Computed values

Within r2SCAN+rVV10, Rb₃LaDy₂Te₆ (C2/m, #12) is found to have a 4p-projected electron count per Rb site in the occupied bands of 6.0, a Rb 4p-band center vs. VBM (occupied states) of -11.04 eV, a 5d-projected electron count per La site in the occupied bands of 1.8, a 4f-projected electron count per La site in the occupied bands of 0.2, a La 4f-band center vs. VBM (occupied states) of -0.90 eV and a 5d-projected electron count per Dy site in the occupied bands of 1.8.